DFT results

6H-Ta2Ba4O9 in P63/m, -2.4% uniaxial strain along [1-100] by LC-ωPBE => theoretical lowest direct bandgap 10.95 eV
WSrO4 in P2/c, +3% uniaxial strain along [001], other dimensions held by HSE06 => theoretical lowest direct bandgap 4.789 eV